DFT results

Compound; Space group; Case; Theory; Remark; Result
inverse trirutile Cr2WO6; P42/mnm; neutral W-on-Cr antisite, 36-atom cell; PBEsol; "not the ground state; doubtful: the moment doesn't fit the electron count, so bands are partly filled on this k-mesh"; "density of states within about 0.4 eV of the Fermi energy 0.249 states/eV per atom; spin polarization P close to the Fermi level -3.21 %; total magnetic moment per cell 20.42 Bohr magnetons; largest local magnetic moment (spin contribution) 2.460 Bohr magnetons"
orthorhombic perovskite YGaO3; -; Ge incorporated on the Ga sublattice, on 1 of 8 sublattice sites; PBEsol; -; energy of substitution 2.54 eV
Sc2ZrZn; P4/mmm; -; r2SCAN; -; ΔH_f -0.21 eV per atom
MgLa2Ni4Ge3; P-4m2; neutral Ge monovacancy (4-fold site), 30-atom supercell; r2SCAN+SOC; -; density of states within about 0.4 eV of the Fermi energy 0.740 states/eV per atom
Y3Rh8Ga; Cm; neutral Rh monovacancy (site 1 of 4), 36-atom supercell; PBEsol; -; "average outward relaxation of the first-neighbor shell around the defect -0.034 Å; max. displacement of host atoms 0.213 Å"
Cs2SnCl3Br(1 0 0) surface; I4mm; 8.2 Å slab; HISS+SOC; -; electron affinity (EA) 2.34 eV
Fe5Ni6Ge(0 0 1) surface; Immm; 10.5 Å slab; PBEsol+DMFT; -; "maximum PM-phase persistent d-shell moment 2.717 Bohr magnetons; maximum short-time (τ = 0) d-shell moment 2.864 Bohr magnetons"
high-pressure clinoenstatite (magnesium metasilicate); -; H incorporated on the O sublattice (4-fold site), on 1 of 24 sublattice sites; DD-r2SCANH; -; "computed HOMO-LUMO energy gap ΔE_HL 4.425 eV; total magnetic moment per cell 1 Bohr magnetons; largest local magnetic moment (spin contribution) 0.130 Bohr magnetons"
chrome carbide; Cmcm; Si incorporated on the C sublattice (6-fold site), on 1 of 12 sublattice sites; AM05; -; density of states within about 0.4 eV of the Fermi energy 0.837 states/eV per atom
Sr2MgCu3As4; C222; -; r2SCAN; -; density of states within about 0.4 eV of the Fermi energy 0.142 states/eV per atom
ZnGaAlO4; Imma; -; AK13; -; "direction-averaged optical dielectric constant 3.325; directionally averaged long-wavelength refractive index 1.823"
L12 TiPt3; Pm-3m; Ce incorporated on the Ti sublattice, on 1 of 8 sublattice sites; SevenNet-0 (machine-learned potential); -; energy of substitution -0.24 eV
PdAuCuSn2(11-20) surface; P3m1; 4.4 Å slab; N12; -; work function 3.76 eV
Fe2CoNi4(1 1 0) surface; I4/mmm; 3.5 Å slab; r2SCAN; -; computed band gap 0.00 eV
Ni2In2Bi; P3m1; -; AM05; -; density of states within about 0.4 eV of the Fermi energy 0.509 states/eV per atom
NbMoCo5Al; Amm2; -; HISS; doubtful: the cell isn't fully relaxed; computed band gap 0.00 eV
ZrNiCuAl; F-43m; -; PBEsol; -; incompressibility 155 GPa
ordered Cd0.25Zn0.75Te; Pmm2; -; r2SCAN; -; "a 4.393 Å; b-axis lattice constant 8.817 Å; unit cell dimension c 6.221 Å"
BaAu2GaAl; P4/nmm; -; PBEsol; -; computed band gap 0.00 eV
LaPd6In; P4/mmm; -; r2SCAN; -; "a 4.140 Å; unit cell dimension c 8.078 Å"
CaRuGa2; Pnma; (100) surface, 7.3 Å film; r2SCAN+SOC; -; E_surf 1.32 J/m^2
La2Pt4Al3Si; P-4m2; neutral La antisite on the Al site (5-fold site), 30-atom simulation cell, with respect to the elemental phases; PET-OMAD-S (machine-learned potential); -; E_form 1.06 eV
Sn2PtSe5S; Cm; -; vdW-DF-cx; doubtful: it includes the strain energy of another functional's geometry; ΔE_mix vs. C2/m Sn2PtS6 and C2/m Sn2PtSe6 7.298 meV per atom
Ca2RuIrO6; C2/m; -; PBEsol; doubtful; "R(589 nm) 18.72 %; n(589 nm) 2.522; extinction coefficient at 589 nm 0.091; n(193 nm) 2.079"